Computed values

When SnP2Se6 (R3) is calculated with rev-vdW-DF2, the density is 4.68 g/cm³ and the energy above competing phases is 6 meV/atom.
As measured, V6O13 (C2/m) has a density of 3.91 g/cm³. When V6O13 (Cm) is calculated with DFT-r2SCAN, the density is 3.82 g/cm³, the energy above competing phases is 43 meV/atom, the cohesive energy is 5.97 eV/atom and the states at Fermi level is 0.31 per eV per atom.
We ran DFT-r2SCAN on AlBN2 (I-42d) and found that its density is 3.43 g/cm³, its energy above competing phases is 275 meV/atom and its cohesive energy is 6.07 eV/atom.
As measured, YOF (R-3m) has a density of 5.23 g/cm³ (rhombohedral, powder, X-ray density, X-ray diffraction). We ran r²SCAN+rVV10 on rhombohedral YOF (R-3m) and found that its density is 5.28 g/cm³, its energy above competing phases is -31 meV/atom and its cohesive energy is 6.96 eV/atom.
We ran r²SCAN+rVV10 on BaAuTeF (P-6m2) and found that its density is 7.69 g/cm³, its energy above competing phases is 103 meV/atom, its cohesive energy is 4.40 eV/atom and its states at Fermi level is 0.01 per eV per atom.
As measured, GaO(OH) (Pnma) has a density of 5.23 g/cm³ (orthorhombic, 298 K). We ran DFT-r2SCAN on alpha-GaO(OH) (Pnma) and found that its density is 5.20 g/cm³, its energy above competing phases is -13 meV/atom and its cohesive energy is 4.44 eV/atom.
We ran DFT-PBE on YbBe2N2 (Fddd) and found that its density is 7.93 g/cm³, its energy above competing phases is 118 meV/atom and its cohesive energy is 4.89 eV/atom.
When AgNi2Cl7 (P-3) is calculated with DFT-r2SCAN, the density is 3.26 g/cm³, the energy above competing phases is 61 meV/atom and the cohesive energy is 2.88 eV/atom.
When TlTa(BO3)2 (P-3) is calculated with DFT-r2SCAN, the density is 5.31 g/cm³, the energy above competing phases is 80 meV/atom and the cohesive energy is 6.42 eV/atom.
We ran DFT-r2SCAN on Rb2AgNbS4 (Fddd) and found that its density is 3.44 g/cm³, its energy above competing phases is 24 meV/atom and its cohesive energy is 4.01 eV/atom.
In experiments on Pd3Pb2S2 (laflammeite, monoclinic), the density is 9.41 g/cm³ (natural mineral, calculated from X-ray cell). When Pd3Pb2S2 (Pmma) is calculated with DFT-PBE, the density is 8.69 g/cm³, the energy above competing phases is 22 meV/atom, the cohesive energy is 3.72 eV/atom and the states at Fermi level is 0.23 per eV per atom.
When Na4SiO4 (P-1) is measured, the density is 2.5 g/cm³. We ran DFT-r2SCAN on Na4SiO4 (P-1) and found that its density is 2.69 g/cm³, its energy above competing phases is -71 meV/atom and its cohesive energy is 4.54 eV/atom.